Computed values

Formula & Space group & Theory & DOS near E$_{F}$ (about ±0.2 eV) [states/eV per atom] & Average electron speed at the Fermi level [10⁵ m/s] \\
\hline
B2 RuZr & Pm$\bar{3}$m & revPBE+SOC & 0.309 & 6.973 \\